quartz (SiO2) in No. 154, O vacancy complexed with Al on the Si site (VO–AlSi), C1-symmetric defect with net charge +1 / r2SCAN meta-GGA / interatomic distance d_Al–O from the defect Al, averaged over 3 adjacent O atoms: 1.676 Å / total spin magnetic moment: 0 μB
Ga1 In1 O4 Zn1 in No. 10, O vacancy complexed with Al on the Ga site (VO–AlGa), Ga/Zn row ordering, q = +2, point group C1 / PBEsol at r²SCAN's lattice (remark: the structure may be metastable in r2SCAN) / interatomic distance d_Al–O from the defect Al, averaged over 3 adjacent O atoms: 1.765 Å